Simulation summary

crystal & space group & system & theory & remark & E_surf [J m-2] \\
\hline
CsScS2 & R-3m & (10-11) facet & r2SCAN+rVV10 & - & 0.50 \\
MgHfAs2 & R-3m & (10-17) surface & r2SCAN & - & 0.74 \\
NaBaHfSbO6 & P21/m & (001) surface & r2SCAN & perhaps lowered by a distortion & 1.30 \\
Ta4N5 & I4/m & (130) surface & r2SCAN & - & 1.57 \\